We ran ωB97M-V without VV10//ωB97X-D3(BJ) on gaseous BFI2 (name: fluorodiiodoborane) and found that its μ is 0.45 D.
We ran HSE06+rVV10 on r2SCAN+rVV10 geometries on free-standing monolayer 1H-MoS2 with two S vacancies, one in each face and as close as they can be, at 2% biaxial tension (in a periodic sheet of 79 atoms) and found that its vacuum-referenced HOMO energy is -6.26 eV and its E_LUMO vs. vacuum is -4.85 eV.